Calculations on a neutral missing Hf atom (VHf) in GaCuHfSc (space group F-43m) (32-atom cell, from the pure elements) with HSE06 (remark: doubtful: it includes the strain energy of another functional's geometry) yield a defect formation energy of 1.44 eV. With MS-PBEl, we obtain for a neutral Al vacancy (site 1 of 3) in La2Au3AgAl4 (space group P-4m2) (30-atom cell, from the pure elements) (remark: doubtful: it includes the strain energy of another functional's geometry) a defect formation energy of 2.30 eV. With r2SCAN, we obtain for a neutral Nb vacancy (14-fold site) in Ti4Nb3Pt2 (space group P-3m1) (36-atom cell, from the pure elements) a defect formation energy of 2.11 eV. Calculations on a neutral P-on-N antisite (site 5 of 5) in Ga5AlN5P (space group Cm) (36-atom cell, from the pure elements) with r2SCAN+SOC (remark: doubtful: it includes the strain energy of another functional's geometry) yield a defect formation energy of 2.32 eV. With MACE-MPA-0 (machine-learned potential), we obtain for a neutral H interstitial (H$_\text{i}$) in 211 MAX phase AlTa$_2$C (32-atom cell, from the pure elements) a defect formation energy of 0.03 eV. Calculations on a neutral Cu self-interstitial (Cu$_\text{i}$) in CuPt$_3$La$_4$ (space group Pmm2) (32-atom cell, from the pure elements) with PBEsol yield a defect formation energy of 0.81 eV. Calculations on a neutral missing Ti atom (VTi) in CuTiSb (space group I4/mmm) (30-atom cell, from the pure elements) with BEEF-vdW (remark: doubtful: it includes the strain energy of another functional's geometry) yield a defect formation energy of 0.20 eV. Calculations on a neutral O interstitial (O$_\text{i}$) in CrTaP (space group P31m) (27-atom cell, from the pure elements) with r2SCAN yield a defect formation energy of -0.66 eV. With MACE-MPA-0 (machine-learned potential), we obtain for a neutral Sn self-interstitial (Sn$_\text{i}$) in ordered Sn$_{0.6}$Ge$_{0.4}$Se$_2$ (space group P-1) (30-atom cell, from the pure elements) (remark: doubtful: it includes the strain energy of another functional's geometry) a defect formation energy of -0.01 eV. Calculations on a neutral Co antisite on the Y site (CoY) in CoYGe (space group P4/nmm) (24-atom cell, from the pure elements) with SevenNet-l3i5 (machine-learned potential) yield a defect formation energy of 2.69 eV. Calculations on a neutral missing Ni atom (VNi) (site 2 of 3) in Cu$_3$Ni$_5$ (space group R-3m) (32-atom cell, Ni-rich) with SevenNet-0 (machine-learned potential) yield a defect formation energy of 0.84 eV. Calculations on a neutral Ga antisite on the Ta site (GaTa) in gallium orthotantalate (GaTaO$_4$) (space group Pnc2) (24-atom cell, from the pure elements) with r2SCAN yield a defect formation energy of 8.07 eV. Calculations on a neutral missing Sn atom (VSn) in SnGaBa$_2$As (space group P-1) (30-atom cell, from the pure elements) with r2SCAN yield a defect formation energy of 2.00 eV. With LDA, we obtain for a neutral S-on-Br antisite in NaSO2Br (space group P21/m) (30-atom cell, from the pure elements) (remark: doubtful: it includes the strain energy of another functional's geometry) a defect formation energy of 2.17 eV. Calculations on a neutral Li self-interstitial (Li$_\text{i}$) in PdLi$_2$Br$_6$ (space group P-31m) (27-atom cell, from the pure elements) with r2SCAN (remark: doubtful: it includes the strain energy of another functional's geometry) yield a defect formation energy of -2.65 eV. Calculations on a neutral missing Au atom (VAu) (next to 1 Au and 2 Ge) in Au$_3$Ba$_2$Ge (space group Pmm2) (24-atom cell, from the pure elements) with r2SCAN+D3(BJ) yield a defect formation energy of 1.30 eV. Calculations on a neutral P interstitial in In5N2P3 (space group Cm) (30-atom cell, from the pure elements) with LDA (remark: doubtful: it includes the strain energy of another functional's geometry) yield a defect formation energy of 2.04 eV. With PET-OMat-S (machine-learned potential), we obtain for a neutral missing Si atom (VSi) in Al$_2$LaSi$_2$ (space group P-3m1) (45-atom cell, from the pure elements) a defect formation energy of 1.61 eV. With MACE-MPA-0 (machine-learned potential), we obtain for a neutral missing La atom (VLa) in HfLa$_3$Sb$_5$ (space group P6$_3$/mcm) (36-atom cell, from the pure elements) a defect formation energy of 3.83 eV. With SevenNet-0 (machine-learned potential), we obtain for a neutral missing Cr atom (VCr) in RhIr$_2$Cr (space group I4/mmm) (32-atom cell, from the pure elements) a defect formation energy of 2.36 eV. Calculations on a neutral missing Si atom (VSi) in beta-thorium disilicide (24-atom cell, Si-rich) with HSE06 (remark: doubtful: it includes the strain energy of another functional's geometry) yield a defect formation energy of 0.15 eV. With r2SCAN+rVV10, we obtain for a neutral Pb-on-Zr antisite (8-fold site) in Zr5Pb3Sb (space group P63/mcm) (36-atom cell, from the pure elements) a defect formation energy of 2.47 eV. With r2SCAN, we obtain for a neutral missing Sb atom (VSb) (site 1 of 2) in B$_7$P$_4$AsSb$_2$ (space group Cm) (28-atom cell, from the pure elements) a defect formation energy of 3.81 eV. With r2SCAN, we obtain for a neutral missing F atom (VF) (next to 1 Al) in weberite-type AlCoAg$_2$F$_7$ (44-atom cell, from the pure elements) a defect formation energy of 4.27 eV.